Computed values

* CdHg2S3 (I-4m2): Stillinger-Weber (force field) elastic modulus C44 34.30 GPa, isotropic Poisson ratio (VRH) 0.306, polycrystalline longitudinal elastic wave velocity v_l 3.950 km/s, S-wave velocity of the polycrystalline material 2.089 km/s, θ_D from the mean sound velocity 237.7 K
* Mg4ZnS5 (R3m): HSE06 formation energy per atom -1.44 eV per atom
* W6AlGe (Pm-3): PBEsol electronic DOS in a window of about ±0.2 eV centered on the Fermi energy 0.440 states/eV per atom, polycrystalline shear modulus in the Voigt-Reuss-Hill approximation 147.3 GPa, isotropic Young's modulus in the Voigt–Reuss–Hill (VRH) scheme 375.4 GPa, elastic modulus C11 542.2 GPa, elastic modulus C12 145.0 GPa, elastic modulus C44 120.4 GPa
* GaClBr2 (P1): HSE06+D3(BJ) theoretical smallest valence-to-conduction band gap at the same k-point 3.935 eV
* Nb7Pt (P4/mmm): MACE-MPA-0 (machine-learned potential) average volume per atom 17.8 Å3/atom
* Ba3SrN4Cl2 (P1): HSE06 average volume per atom 22.8 Å3/atom
* Pt3Cd2 (C2/m): WC theoretical E_g 0.00 eV
* HgCd4Se5 (I-4): PET-OMAD-S (machine-learned potential) lowest zone-center optical phonon frequency (negative if imaginary) 34.46 cm^-1
* V2TiSiC4 (P3m1): GFN1-xTB (tight binding) lowest zone-center optical phonon frequency (negative if imaginary) 76.00 cm^-1
* Cu2MgTiS2Se2 (Fmm2): PET-OMat-S+D3(BJ) (machine-learned potential) formation energy per atom -0.80 eV per atom
* Ba2Pd (I4/mmm): LAK average volume per atom 43.5 Å3/atom
* Hf3PtS3Se5 (P3m1), ε_biax = -1% in the (0001) plane: rVV10 (remark: doubtful: the gap is so narrow that the bands may be crossed or inverted) theoretical smallest valence-to-conduction band gap at the same k-point 0.908 eV